First-principles data

r2SCAN predicts that F hopping along the Cu/TiN coincidence interface (Cu(111) ∥ TiN(111), N-terminated) (4:3 lattice match, 30° rotation, strains of -2.4% and -2.4% in TiN) (remark: this method missed its lab check; an idealized interface; some host atoms leave their sites in the lowest form) has an activation energy in the easiest direction minus the bulk value of -0.41 eV and a segregation-corrected activation energy difference, Qgb + E_seg − Q_bulk (easiest direction) of -1.28 eV.
RPBE gives GB diffusion of Ar in the Σ5 (310)[001] symmetric tilt GB of fcc Rh (remark: the same calculation in r2SCAN missed its lab check; may depend on the cell's width) an activation energy in the easiest direction minus the bulk value of -0.52 eV and a segregation-corrected activation energy difference, Qgb + E_seg − Q_bulk (easiest direction) of -2.60 eV.